GaP₃Sr₃ (Cmce) by DFT-PBE => calculated width of the largest electronic gap close to E_F 0.648 eV, calculated E_LUMO − E_HOMO 0.648 eV
GaGeO₇ScSi (P1) by DFT (LDA) => calculated width of the largest electronic gap close to E_F 3.865 eV, calculated E_LUMO − E_HOMO 3.865 eV
Mo₂S₂SeTe (P3m1), Te_Mo (q = 0) (next to 6 S), supercell of 24 atoms by PW91 => calculated width of the largest electronic gap close to E_F 0.319 eV, calculated E_LUMO − E_HOMO 0.000 eV
Mg₂S₃Se₃Zn₄ (P3m1), Ga_Zn (site 2 of 4), substitution level 1/12 by PBEsol0 => calculated width of the largest electronic gap close to E_F 1.732 eV, calculated E_LUMO − E_HOMO 0.000 eV